{"formula": "elementary step SiH₃Cl* → SiH₂Cl* + H* on the Co/Si-terminated CoSi(100) surface precovered by 2.6 acac nm⁻²", "case": "1.56 nm² cell, acac: acetylacetonate", "xc": "RPBE//rev-vdW-DF2", "remark": "not checked against measurements", "surface reaction energy ΔE, each adsorbate in its own cell [eV]": -0.42}
{"formula": "non-crystalline Ga₂O₃", "case": "O atom (bonded to 3 Ga; 2.61 Å from the defect) at an O vacancy (charge 0; the missing O was bonded to 3 Ga; nearest metals Ga at 1.6 Å, Ga at 1.6 Å, Ga at 2.7 Å, Ga at 3.1 Å and Ga at 3.6 Å)", "xc": "HSE06 on r²SCAN geometries", "remark": "such values missed their lab check; a learned potential made the glass", "electric quadrupole coupling constant C_Q of the O-17 nucleus [MHz]": 5.36}
{"formula": "Sr/Hf co-doped zinc-blende AlN (4.17% Sr and 4.17% Hf, as fractions of cation sites)", "case": "relaxed lattice parameters and positions (zero stress), one Al₄₄Sr₂Hf₂N₄₈ SQS, no configurational averaging", "xc": "PBEsol", "remark": "the same calculation in HSE06 missed its lab check", "calculated energy gap (counting any defect levels) [eV]": 1.79}
{"formula": "aqueous redox couple [TeO₂F₃(OH)]²⁻/[TeOF₃(OH)]²⁻, written as [TeO₂F₃(OH)]²⁻ + 2 H⁺ + 2 e⁻ ⇌ [TeOF₃(OH)]²⁻ + H₂O", "xc": "ωB97M-V/C-PCM//B3LYP-D4 with no outer waters", "remark": "the same calculation in ωB97M-V/SMD missed its lab check", "standard potential E° vs. SHE [V]": 1.04}
{"formula": "*MoOCl₃ → *MoOCl₂ + *Cl on Mo(110) predosed with zinc to 14.3 atoms nm⁻²", "case": "surface cell area 1.12 nm²", "xc": "RPBE//rev-vdW-DF2", "forward activation barrier from the adsorbed reactant [eV]": 0.30, "TS energy vs. gas-phase reactant [eV]": -0.13, "transition-state energy relative to that on the clean surface, both referenced to the gas phase [eV]": 2.88}
{"formula": "amorphous Ga-Zn oxide (Ga:Zn = 1:5)", "case": "Ga atom (with a share of the trapped electrons; neighbours O at 1.91, 1.94 and 1.95 Å; nearest metal Zn at 2.42 Å; 1.6 Å from the defect) at an O vacancy with one H 2.8 Å away (charge -1; as H on metal; the missing O was bonded to 1 Ga and 2 Zn; the metals nearest to the vacant site are Zn at 1.5 Å, Ga at 1.6 Å, Zn at 1.9 Å, Zn at 3.2 Å and Zn at 3.5 Å)", "xc": "LAK on r²SCAN geometries", "remark": "such values missed their lab check; a learned potential made the glass; metals trap two of the electrons, and in HSE06 such forms are almost never as stable as charge +1", "⁷¹Ga C_Q [MHz]": 24.8, "electric field gradient asymmetry parameter": 0.82}
{"formula": "hydroxylated monoclinic HfO2(-111), with 2.3 terminal OH and 2.3 bridging OH per nm²", "case": "band of the Hf-O stretch of OH bonded to Al and Hf (one mode per cell) at the reacting site after the step O-H* + AlMe3 → O-AlMe2* + CH4, 1.3 nm² cell", "xc": "PBEsol", "remark": "the product may have lower forms", "average length of the bonds undergoing the stretching vibration [angstrom]": 2.165}
{"formula": "clean In₀.₅Ga₀.₅As(110) slab", "case": "C atom (in CH3; bonded to 3 H, and to Ga of the surface) of reacted GaMe3 (split into C2H6Ga (on As) and CH3 (on Ga)), 0.69 nm⁻² coverage", "xc": "r²SCAN ΔSCF on r²SCAN+rVV10 geometries", "remark": "not checked against measurements; the alloy is an ordered stand-in; other products may be lower", "ΔBE(C 1s) vs. C bonded to 3 H and Ga in GaMe3(g) [eV]": -1.64, "ΔEIS(C 1s) vs. C bonded to 3 H and Ga in gaseous GaMe3 [eV]": 0.41, "final-state (screening) contribution to the C 1s core-level shift relative to C bonded to 3 H and Ga in gaseous GaMe3 [eV]": -2.05}
{"formula": "non-crystalline In-Ga oxide of metal composition In:Ga = 3:1", "case": "O atom (neighbours Ga at 1.86 Å (which has 4 O), In at 2.23 Å (5 O), In at 2.26 Å (6 O), In at 2.59 Å (6 O); 2.4 Å from the defect) at an O vacancy (charge +2; the missing O was bonded to 3 In and 1 Ga; nearest metals In at 1.9 Å, In at 2.2 Å, Ga at 2.4 Å, In at 2.6 Å and In at 3.3 Å)", "xc": "HSE06 ΔSCF on r²SCAN geometries", "remark": "not checked against measurements; a learned potential made the glass; without the cell's charged background, about 0.2 eV higher per unit of positive charge", "ΔEB(O 1s) with respect to the pristine-film O average [eV]": 0.80}
{"formula": "pristine tungsten (110) substrate", "case": "C atom (in C8H23N4Zr; bonded to H and N, and to 3 W of the surface) of reacted Zr(NMe2)4 (split into C8H23N4Zr (on W) and H (on W)), 0.88 nm⁻² coverage", "xc": "PBEsol ΔSCF on r²SCAN+rVV10 geometries", "remark": "not checked against measurements; other products may be lower", "core-level C 1s binding-energy shift (relative to C bonded to 3 H and N in gaseous Zr(NMe2)4, a mean over 8 such atoms, after adding the adsorbate-free surface's work function) [eV]": -1.43}
{"formula": "In/1T-HfS₂ monolayer (single adatom)", "xc": "transition-state theory on PBEsol with r²SCAN+rVV10's prefactor", "remark": "the same calculation in r2SCAN+rVV10 missed its lab check on barriers", "rate constant k_hop(25 °C) per path, easiest direction [s⁻¹]": 7.2e+09, "rate constant k_hop(100 °C) per path, easiest direction [s⁻¹]": 2e+10}
{"formula": "OH on GaN(0001) with 0.75 Cl per top Ga atom", "case": "coverage 0.95 per nm², reacted: its O on 2 Ga, Cl came loose from the slab, and in the surface 3 Ga-Cl bonds opened", "xc": "r²SCAN+rVV10", "remark": "not checked against measurements; the slab has an unscreened polarization field; other products may be lower", "E_ads for reactive adsorption from the gas phase (negative if exothermic) [eV]": -1.83}